Computed values

formula & symmetry & method & result & experiment \\
\hline
Al4 Be1 Sb4 Te4 Zn3 & Pm & r2SCAN+rVV10 & density 4.87 g/cm³; energy above competing phases 20 meV/atom; cohesive energy 3.18 eV/atom & - \\
beta-MoGe$_{2}$ & I4/mmm & r²SCAN & density 8.88 g/cm³; energy above competing phases 47 meV/atom; cohesive energy 4.56 eV/atom; states at Fermi level 0.12 per eV per atom & density = 8.91 g/cm³ (β, MoSi2 type, X-ray) \\